Task: estimate the DFT-PBEsol result for VCd [No. 11].
Answer: ΔHf 0.24 eV/atom

Task: estimate the DFT-HSE06 result for Na₃TaSe₃Te [No. 36].
Answer: ΔHf -1.01 eV/atom

Q: What does BEEF-vdW give for HfSTe [No. 39] (remark: doubtful: it includes the strain energy of another functional's geometry)?
A: The ΔHf is -1.20 eV/atom.

Task: estimate the DFT-r2SCAN result for Hg₃Mg₅S₇Se [No. 156].
Answer: ΔHf -1.07 eV/atom